We ran r²SCAN+rVV10 on tricarbonyl(trimethylenemethane)ruthenium adsorbed on a full inhibitor layer of (dimethylamino)trimethylsilane (bound by SiMe3(NMe2) → SiC3H9* + C2H6N*; 1.2 per nm²) on W(110) + (2×1)-O(3-fold hollow) at θ = 1/2 (surface cell area 1.70 nm²) (remark: the inhibitors move aside, over an unknown barrier) and found that its shortest distance from the molecule's O to the surface's W is 2.21 Å, its shortest distance from the molecule's C to the surface's W is 2.07 Å, its height of the precursor's Ru above the undisturbed layer's top heavy atom is -1.0 Å and its net Bader charge of the adsorbed molecule is -1.81 e.